Crystal & Space group & Method & Result \\
\hline
PdSc$_6$P$_2$S$_3$ & C2/m & r2SCAN & imaginary part of the interband dielectric function at 3 eV 7.4; imaginary part of the interband dielectric function at 5 eV 8.6 \\
Cu$_2$Pd$_4$La & I4/mmm & r2SCAN & imaginary part of the interband dielectric function at 0.5 eV 59; imaginary part of the interband dielectric function at 0.75 eV 41; imaginary part of the interband dielectric function at 1 eV 37; imaginary part of the interband dielectric function at 1.25 eV 30; imaginary part of the interband dielectric function at 1.5 eV 23; imaginary part of the interband dielectric function at 2 eV 19 \\
Ga$_2$Ir$_2$CoMn$_2$V & P$\bar{4}$m2 & r2SCAN & imaginary part of the interband dielectric function at 3 eV 21; imaginary part of the interband dielectric function at 5 eV 9.8 \\
Ag$_9$Ca$_2$Sr & R$\bar{3}$m & r2SCAN & imaginary part of the interband dielectric function at 3 eV 1.9; imaginary part of the interband dielectric function at 5 eV 4.0 \\
Sc$_2$S & P6$_3$/mmc & r2SCAN & imaginary part of the interband dielectric function at 0.5 eV 8.6; imaginary part of the interband dielectric function at 0.75 eV 9.1; imaginary part of the interband dielectric function at 1 eV 18; imaginary part of the interband dielectric function at 1.25 eV 18; imaginary part of the interband dielectric function at 1.5 eV 16; imaginary part of the interband dielectric function at 2 eV 11 \\
RhSc$_4$Ge$_8$ & Pmm2 & r2SCAN & imaginary part of the interband dielectric function at 3 eV 16; imaginary part of the interband dielectric function at 5 eV 9.1 \\
Ti$_2$Hf & P6/mmm & r2SCAN & imaginary part of the interband dielectric function at 0.5 eV 21; imaginary part of the interband dielectric function at 0.75 eV 56; imaginary part of the interband dielectric function at 1 eV 53; imaginary part of the interband dielectric function at 1.25 eV 34; imaginary part of the interband dielectric function at 1.5 eV 26; imaginary part of the interband dielectric function at 2 eV 28 \\
CsSe$_2$ & C2/c & r²SCAN+rVV10 & imaginary part of the interband dielectric function at 3 eV 2.3; imaginary part of the interband dielectric function at 5 eV 5.1 \\